Computed values

Crystal & Space group & Case & Method & Result \\
\hline
ErAu$_4$ & #87 & - & DFT-PBEsol & unit-cell edge length a 6.640 Å; c-axis lattice parameter 4.189 Å; mass density 17.18 g/cm^3; average nearest-neighbor distance 2.926 Å; minimum atomic pair distance r$_{min}$ 2.915 Å \\
NiAs-type TiSe & #194 & magnesium substituting for titanium (Mg$_{\mathrm{Ti}}$), 1-in-18 replacement & DFT-r2SCAN & unit-cell edge length a 3.487 Å; c-axis lattice parameter 6.649 Å; mean dopant–neighbour distance over the 6 closest atoms 2.633 Å; relative change in mean atomic volume 2.048 % \\